Computed values

Compound & Symmetry & System & Functional & Remark & Result \\
\hline
Sn$_4$Ge$_3$ & P1, triclinic & neutral vacant germanium site (VGe) (site 6 of 6), 28-atom cell, Sn-rich & SCAN & doubtful: it includes the strain energy of another functional's geometry & formation enthalpy 1.85 eV \\
AgLiCs$_2$BrCl$_3$ & Pmm2, orthorhombic & - & DFT (PBEsol) & - & v$_t$ (polycrystal) 1.260 km s⁻¹; Debye temperature Θ$_D$ from the average sound velocity 135.6 K \\